CH$_{3}$CHCH$_{2}$(ads) → CH$_{3}$CHCH(ads) + H(ads) on the Ru(10$\bar{1}$5) surface was studied in r²SCAN+rVV10//rev-vdW-DF2 (remark: the same calculation in rev-vdW-DF2 missed its lab check), where its activation energy from the adsorbed reactant equals 0.57 eV and its E$_{a}$,app (from the gas-phase reactant) equals -1.52 eV. Within optB88-vdW//rev-vdW-DF2, splitting of chemisorbed SiF$_{3}$I into adsorbed SiF$_{3}$ and an iodine adatom on Si-terminated NbSi$_{2}$(10$\bar{1}$2) (remark: the same calculation in rev-vdW-DF2 missed its lab check) is found to have an activation energy from the adsorbed reactant of 0.15 eV and an E$_{a}$,app (from the gas-phase reactant) of -0.24 eV. Within r²SCAN+rVV10//rev-vdW-DF2, the reaction Ru(cyclo[CCHCHCHCHCH])* → Ru* + cyclo[CCHCHCHCHCH]* on Al-terminated RuAl(100) (remark: the same calculation in rev-vdW-DF2 missed its lab check; only an estimate, as no saddle converged) is found to have an activation energy from the adsorbed reactant of 1.14 eV. Within rev-vdW-DF2, MoOCl$_{3}$(ads) → MoCl$_{3}$(ads) + O(ads) on the Mo(321) surface (remark: this method missed its lab check; it probably has a faster way to split; a reactant or product has no intact minimum; further bonds break past the saddle) is found to have an activation energy from the adsorbed reactant of 0.52 eV and an E$_{a}$,app (from the gas-phase reactant) of -5.93 eV. Within RPBE//rev-vdW-DF2, CHC(ads) → C2(ads) + H(ads) on the Ni(111) surface is found to have an activation energy from the adsorbed reactant of 1.35 eV. the reaction Mo((CH3)3CN)2(N(CH3)2)2* → Mo((CH3)3CN)2(N(CH3)2)* + N(CH3)2* on Si-terminated Mo3Si(110) was studied in rev-vdW-DF2 (remark: this method missed its lab check; the barrier may be far too high, as the path may not begin at the reactant's lowest pose), where its activation energy from the adsorbed reactant equals 0.73 eV and its E$_{a}$,app (from the gas-phase reactant) equals -2.37 eV. splitting of chemisorbed SiH$_{2}$Cl$_{2}$ into adsorbed SiH$_{2}$Cl and a chlorine adatom on Si-terminated Mo$_{5}$Si$_{3}$(110) was studied in r²SCAN+rVV10//rev-vdW-DF2 (remark: the same calculation in rev-vdW-DF2 missed its lab check; it probably has a faster way to split), where its activation energy from the adsorbed reactant equals 1.18 eV and its E$_{a}$,app (from the gas-phase reactant) equals -0.32 eV. Within r²SCAN+rVV10//rev-vdW-DF2, splitting of chemisorbed CH$_{3}$CH$_{2}$CH$_{2}$CH$_{2}$ into adsorbed CH$_{3}$CH$_{2}$CH$_{2}$CH and a hydrogen adatom on Si-terminated CoSi$_{2}$(111) (remark: the same calculation in rev-vdW-DF2 missed its lab check) is found to have an activation energy from the adsorbed reactant of 0.52 eV. Within optB88-vdW//rev-vdW-DF2, decomposition of adsorbed Pt(CH$_{2}$CHCH$_{2}$)(CH$_{2}$CCH$_{2}$) to adsorbed Pt(CH$_{2}$CHCH$_{2}$) and adsorbed CH$_{2}$CCH$_{2}$ on the Pt(111) surface (remark: the same calculation in rev-vdW-DF2 missed its lab check; the saddle has no imaginary mode on a rigid slab) is found to have an activation energy from the adsorbed reactant of 0.37 eV. the formation of surface-bound Al(acac) and one Cl adatom from Al(acac)Cl adsorbed on the Al/Ir-terminated (110) facet of IrAl (acac: acetylacetonate) was studied in r²SCAN+rVV10//rev-vdW-DF2 (remark: the same calculation in rev-vdW-DF2 missed its lab check), where its activation energy from the adsorbed reactant equals 0.87 eV. CHOH(ads) → COH(ads) + H(ads) on the Rh(111) surface was studied in RPBE//rev-vdW-DF2, where its activation energy from the adsorbed reactant equals 0.07 eV. CH$_{2}$NH(ads) → CHNH(ads) + H(ads) on NiSi(111) with mixed Ni/Si termination was studied in optB88-vdW//rev-vdW-DF2 (remark: the same calculation in rev-vdW-DF2 missed its lab check), where its activation energy from the adsorbed reactant equals 0.84 eV and its E$_{a}$,app (from the gas-phase reactant) equals -1.55 eV. the reaction Ir(acac)3* → Ir(CH3C(O)CC(CH3)O)(acac)2* + H* on Ir(111) precovered with 1.9 acac per nm² (1.61 nm² cell, acac: acetylacetonate) was studied in rev-vdW-DF2 (remark: this method missed its lab check on clean surfaces' barriers; the barrier may be too high, as the path starts above the reactants' lowest state), where its activation energy from the adsorbed reactant equals 0.90 eV. the CH$_{2}$CCHC(CH$_{2}$)OH* → CH$_{2}$CCHC(CH$_{2}$)O* + H* step on the Si-terminated PtSi(011) slab (axes b < a < c) was studied in r²SCAN+rVV10//rev-vdW-DF2 (remark: the same calculation in rev-vdW-DF2 missed its lab check; the barrier may be too low, as DFT didn't follow the whole path), where its activation energy from the adsorbed reactant equals 0.45 eV and its E$_{a}$,app (from the gas-phase reactant) equals -3.01 eV. Within rev-vdW-DF2, CHCHC dissociation into CHC and CH on the Al-terminated (110) surface of γ-TiAl (remark: this method missed its lab check) is found to have an activation energy from the adsorbed reactant of 0.46 eV. splitting of chemisorbed SiH$_{2}$Br$_{2}$ into adsorbed SiH$_{2}$Br and a bromine adatom on Si-terminated TaSi$_{2}$(10$\bar{1}$2) was studied in optB88-vdW//rev-vdW-DF2 (remark: the same calculation in rev-vdW-DF2 missed its lab check; it probably has a faster way to split), where its activation energy from the adsorbed reactant equals 0.21 eV and its E$_{a}$,app (from the gas-phase reactant) equals -0.62 eV.